r2SCAN run on hexagonal Hf2Mn3Si (P63/mmc, no. 194), (11-20)-oriented surface finished: surface energy = 2.09 J/m²
PBE0 run on hexagonal FeGa3O6 (P-6m2, no. 187) finished: volume = 10.3 Å³ per atom